Simulation summary

compound  space group  system  method  remark  result
orthorhombic CoFe2Nb3Ti6  Cmmm  -  r2SCAN  doubtful  speed of sound (shear waves, polycrystal) 2.873 km s⁻¹; θD from elastic constants 385.8 K
tetragonal CaGePd2Si  I4mm  (100) slab, 8.4 Å thick  HSE06  -  calculated band gap 0.0 eV